PET-OMat-S (machine-learned potential) gives Hg5CdS3Se3 (space group P3m1) an elastic tensor component C44 of 13.16 GPa, a VRH Poisson's ratio of 0.348, a polycrystalline P-wave velocity of 3.053 km s⁻¹, a shear sound speed (polycrystalline) of 1.473 km s⁻¹ and a Debye characteristic temperature from elastic data of 160.9 K. HSE06 gives Pb3Te4 (space group C2/m) an enthalpy of formation of -0.33 eV/atom. PET-OMat-S (machine-learned potential) gives ZnNi3 (space group I4/mmm) a volume per atom of 11.3 Å^3/atom. AM05 gives Sc5Pt4Sn (space group P4/mmm) a DOS near EF (about ±0.2 eV) of 0.656 states/eV per atom. r²SCAN predicts that C3H5N9 (space group P-1) (-2% isotropic strain within the (001) plane) has a calculated energy gap of 3.60 eV. r²SCAN predicts that Co3AsO8 (space group R-3m) (remark: doubtful: the average over energy may be far from the value at the Fermi level itself, and can even change the other way) has a DOS near EF (about ±0.4 eV) of 0.480 states/eV per atom. r²SCAN gives CrCdO6I (space group P-31c) (AFM, alternating (0001) planes) a volume per atom of 12.1 Å^3/atom. PET-MAD-S 1.6 (machine-learned potential) predicts that CdNbF6 (space group Fm-3m) has a GH of 18.29 GPa, a Hill Young's modulus EH of 50.30 GPa, an elastic tensor component C11 of 163.7 GPa, an elastic tensor component C12 of 18.53 GPa, an elastic tensor component C44 of 3.41 GPa and a VRH Poisson's ratio of 0.375.